Calculated properties

crystal; space group; system; method; remark; result
beta-Si3N4; P63/m; interstitial O next to interstitial O, charge -1, spin 1/2, about C1 symmetry, nucleus: O with 2 Si at 1.59 to 1.79 Å, part of the defect, 2.64 Å from the atom with the most spin; PBEsol on HSE06 geometries; -; "isotropic ¹⁷O hyperfine coupling a 0.07 MHz; axial ¹⁷O hyperfine coupling b (A∥ = a + 2b) 0.22 MHz; quadrupole coupling eQVzz/h of ¹⁷O 4.09 MHz; net spin on the atom (in its Voronoi cell) -0.003 electrons"
Σ3 (110) twist grain boundary in rock-salt ZrN; -; -; r²SCAN + Landauer transport; "this method missed its lab check on pure metals' clean boundaries; may not be converged"; "specific resistance 2.81 fΩ m²; mean electron reflection probability 76.1 %; Landauer conductance per area 0.2714 ×10¹⁵ S/m²"
pristine W(110); -; "reaction [C5H7O2]* + WCl5 → Cl* + [C5H7O2]WCl4* at a full inhibitor layer of acetylacetone (enol) (bound by Hacac → C5H7O2* + ½ H2; 2.7 per nm²), 1.48 nm² supercell, gas pressure 10 Pa"; transition-state theory on optB88-vdW//r²SCAN+rVV10; "not checked against measurements; from a constrained structure, not a true saddle; the adsorbed precursor is ionized, so this holds only at about one per cell; the top may be a constrained point on the way into the layer; with estimated vibrations"; "Arrhenius activation energy of the reaction from the adsorbed state (400 °C) 1.23 eV; log10 of the rate constant of the reaction from the adsorbed state in s⁻¹ (400 °C) 3.4; log10 of the forward rate per site in s⁻¹, ignoring the reverse reaction (400 °C) -4.7"
OH/fluorinated rutile-SnO2(110) (F_t 4.7 nm⁻², F_br 4.7 nm⁻²); -; adsorbed without dissociation, 0.78/nm²; r²SCAN+rVV10; "not checked against measurements; depends on the slab's thickness"; adsorption energy (negative if bound) -0.63 eV
monoclinic IGZO; P2/m; H(i), Ga and Zn ordered in rows, charge +1, C1 but nearly Cs symmetry, local vibrational mode: the 3rd highest of 3, a bend or wag of H across its bond to O; r2SCAN; may lie within the host's longitudinal optical band; harmonic wavenumber 713 cm-1
fluorinated β-phase Ga2O3(010) with 11.6 F per square nanometre; -; reaction Ga(tfac)* + F* + Htfac(g) → Ga(tfac)2* + HF(g) (tfac = trifluoroacetylacetonate) at a top Ga atom (originally bonded to 3 F and 2 O), 1.37 nm² surface cell; r²SCAN+rVV10; "not checked against measurements; a state may be metastable; the surface is metastable, as it has a lower form"; reaction energy of the ligand's uptake 0.19 eV
Al(CH3)3 + SiH2Cl2 → Al(SiHCl2)(CH3)2 + CH4 (silylation, gas phase); -; -; PW6B95-D3(BJ)//ωB97X-D3(BJ); not checked against measurements; activation enthalpy at 298 K (from separated reactants, singlet path) 113.2 kJ/mol
gaseous Bi(OMe); -; name: methoxobismuth; PBE0-D3(BJ)//ωB97X-D3(BJ); not checked against measurements; "vertical ionization energy 7.69 eV; adiabatic ionization energy 7.63 eV; vertical electron affinity 1.09 eV; adiabatic electron affinity 1.26 eV; anion vertical detachment energy 1.26 eV"
LuAuIn; P-62m; r2SCAN structure; PBEsol + Boltzmann transport with a constant mean free path; "the same calculation in r2SCAN missed its lab check; so anisotropic that a polycrystal's value can lie far from the mean"; "apparent carrier density from the size of the mean Hall coefficient at 295 K 0.353 ×10²² cm⁻³; Hall mobility at 295 K per nm of mean free path 7.42 cm²/(V s)"
Lu-doped wurtzite Al0.83Sc0.17N with Lu on 4.17% of cation sites; -; zero pressure, one Al38Sc8Lu2N48 SQS; PBEsol; -; "static permittivity perpendicular to c (at fixed strain) 9.38; static permittivity along c (at fixed strain) 11.89"
the gas-phase dissociation SiOFBr → SiOF + Br; -; -; ωB97M-V//ωB97X-D3(BJ); not checked against measurements; bond dissociation energy at 0 K 3.62 eV
adsorbate-free monoclinic WO3(001) surface; -; ordered monolayer of the thiol C12H23F3S (R-SH → RS* + H*, R = 12,12,12-trifluorododecyl, H* on a surface anion), 1.84 molecules/nm², 1 per cell; r²SCAN+rVV10 on rev-vdW-DF2 geometries; "this kind of calculation missed its lab check; such changes were mostly too negative; protons moved, so the layer isn't quite the equation's product"; change in work function on coating (the step in the vacuum level, with no band bending) -1.07 eV
an isolated pair of neutral B and Ar atoms; -; lowest electronic state found, head-on collision, by centre-of-mass energy; scalar-relativistic r²SCAN; not checked against measurements; "distance of closest approach (at 1000 eV) 0.2952 Å; distance of closest approach (at 3000 eV) 0.167 Å"
EtOH adsorbed on bare monoclinic HfO2(-111); -; coverage 0.76 per nm², intact; r²SCAN+rVV10; -; adsorption energy (negative if bound) -1.62 eV
dissociative electron capture by In(SH) in the gas phase to form In⁻ and SH; -; -; ωB97M-V//ωB97X-D3(BJ); "not checked against measurements; an atom's spin-orbit lowering may be too small"; thermochemical threshold energy at 0 K 2.95 eV
rutile germanium dioxide; P42/mnm; chlorine hopping between interstitial positions, path: the lowest for long-range travel along one line, charge +1; PBEsol; "a rival form or path lies close; not checked against measurements"; "lowest principal value of the saddle's elastic dipole less the ground state's orientation average (positive if it expands the crystal) -18.0 eV; middle principal value of the saddle's elastic dipole less the ground state's orientation average (positive if it expands the crystal) 4.2 eV; highest principal value of the saddle's elastic dipole less the ground state's orientation average (positive if it expands the crystal) 6.5 eV"